Computed values

HfScB4 in Immm
functional: r2SCAN meta-GGA
Re εr at 633 nm wavelength: 10
imaginary dielectric function ε2(633 nm): 9.4

AlY2Sb in Amm2
functional: r²SCAN+rVV10
Re εr at 633 nm wavelength: 5.7
imaginary dielectric function ε2(633 nm): 11